Calculated properties

- MgO(100) surface without adsorbates, one impact of a neutral 5 eV H atom, θ = 0°, impact parameters 1.09 Å to the topmost O and 1.11 Å to the topmost Mg, T = 0 K, depth z positive into the slab from the highest host atom, z < 0 above it: r2SCAN molecular dynamics (remark: one trajectory, not a mean) depth z of the projectile 0.3 fs into the simulation -3.11 Å, depth z of the projectile 2.3 fs into the simulation -2.48 Å, depth z of the projectile 4.3 fs into the simulation -1.85 Å, depth z of the projectile 6.3 fs into the simulation -1.22 Å, depth z of the projectile 8.6 fs into the simulation -0.61 Å, depth z of the projectile 11.4 fs into the simulation -0.12 Å
- amorphous In-Ga-O with In:Ga = 1:2, O atom (of a hydroxyl; neighbours Ga at 1.92 Å (which has 5 O), In at 2.10 Å (5 O); H at 0.971 Å; 0.97 Å from the defect) at interstitial H (charge +1; as a hydroxyl; nearest metals Ga at 2.4 Å, In at 2.6 Å, Ga at 3.1 Å, Ga at 3.2 Å and In at 3.2 Å), 1 eV broadening, energies calibrated against the measured ZnO peak: LAK with a full core hole on r2SCAN geometries (remark: not checked against measurements; a learned potential made the glass; includes a lasting rearrangement of the glass) cross-section at the top of the only O K-edge NEXAFS peak 1.85 Mb
- zinc blende ZnO with Na on 8.33% of the cation sites and In on 8.33% of the cation sites, stress-free, one quasi-random Zn40Na4In4O48 cell: r2SCAN+rVV10 ECN of Zn 3.9, mean bond length at Zn sites 1.967 Å, ECN of In 4.0, mean bond length at In sites 2.061 Å, ECN of Na 4.0, mean bond length at Na sites 2.204 Å
- carbon interstitial near the interface of nitrided SiO2 on polar 4H-SiC surfaces, 5.9 Å into the 4H-SiC from interface 1, the Si face, (0001), of 4H-SiC against nitrided SiO2, bonded to 1 C + 2 Si at charge +2, bonded to 1 C + 3 Si at charge -2: HSE06 (remark: one site in one model; its rebonding leaves an atom further out short of a bond; this method missed its lab check) defect effective U parameter centered on charge state 0 0.79 eV, defect effective U parameter centered on charge state -1 0.15 eV